Simulation summary

Q: What does r2SCAN meta-GGA give for Pd4AuSb (C2/m)?
A: The absorption of a small sphere in water (400 to 700 nm) is 20 μm²/μm³ and the absorption of a small sphere in water (700 to 1350 nm) is 4.6 μm²/μm³.